Calculated properties

Within DFT (PBE), trigonal BaCd2SbBi (space group P3m1) is found to have a volume of 34.6 Å^3/atom.
tetragonal Ca2SrPBi(110) surface (space group P4/mmm) (6.1 Å thick layer) was studied in DFT (PBE), where its ionization potential (IP) equals 3.82 eV.
Within r2SCAN meta-GGA, tetragonal Sm2O2Te(101) surface (space group I4/mmm) (3.8 Å thick layer) (remark: doubtful: it includes the strain energy of another functional's geometry) is found to have a surface formation energy of 0.69 J/m².
Within RPBE, orthorhombic palladium monosilicide(001) surface (12.1 Å thick layer) is found to have a work function of 4.47 eV.
Within DFT (PBE), a neutral Mn vacancy in manganese aluminate spinel (space group Fd-3m) (supercell of 56 atoms) (remark: doubtful: the moment doesn't fit the electron count, so bands are partly filled on this k-mesh) is found to have a net μ_spin per cell of 5.207 Bohr magnetons and a maximum local spin moment of 3.744 Bohr magnetons.
KTl2Li3I3Br3 (space group Cm) was studied in rev-vdW-DF2, where its reciprocal of the direction-averaged inverse hole effective mass equals 0.867 m0.
Pb replacing Hf in rhombohedral Zr2Hf2C3N (space group R-3m) (1 in every 8 substituted) was studied in SevenNet-0 (machine-learned potential), where its energy of substitution equals 6.00 eV.
hexagonal ordered Hf0.5Zr0.5N(11-20) surface (space group P-6m2) (4.7 Å thick layer) was studied in PET-OMAD-S (machine-learned potential), where its surface formation energy equals 2.55 J/m².